InGaB2As3Sb (No. 8) was studied in DFT (LDA), where its calculated band gap equals 0.00 eV.

Within TPSSh, Cs2Sb2STe2Se (No. 1) is found to have a calculated band gap of 2.02 eV.

MgCdZn2O4 (No. 65) was studied in hybrid DFT (HSE06), where its calculated band gap equals 2.52 eV.

BeZnSi2As4 (No. 82) was studied in hybrid DFT (HSE06), where its calculated band gap equals 1.77 eV.

zinc hexafluorozirconate (ZnZrF6) (No. 148) was studied in ωB97X, where its calculated band gap equals 13.59 eV.

HfTa2VC2 (No. 6) (on the lattice of TiTa2VC2) was studied in hybrid DFT (HSE06), where its calculated band gap equals 0.00 eV.

Within hybrid DFT (HSE06), Bi3O4I (No. 123) is found to have a calculated band gap of 2.13 eV.

WNi3Cu2 (P4/mmm) was studied in TPSS, where its calculated band gap equals 0.00 eV.

Sc3InN4 (P4/mmm) (+1.5% uniaxial strain along [001], other dimensions held) was studied in hybrid DFT (HSE06), where its calculated band gap equals 1.41 eV.

Within hybrid DFT (HSE06), MgLaY (No. 107) (+1.12% shear strain between [110] and [001]) is found to have a calculated band gap of 0.00 eV.

Within DD-PBE0, K2LiIrBr6 (No. 164) is found to have a calculated band gap of 4.34 eV.

Within HSE12s, SnSiGe2 (No. 156) (at 1.5 GPa) is found to have a calculated band gap of 0.00 eV.